DFT results

Task: estimate the DD-RSH-CAM result for interstitial nickel in sphalerite ZnTe (remark: this charge state isn't settled).
Answer: minimum Ni–Te interatomic distance in charge state +2 2.65 Å and minimum Ni–Te interatomic distance in charge state +1 2.61 Å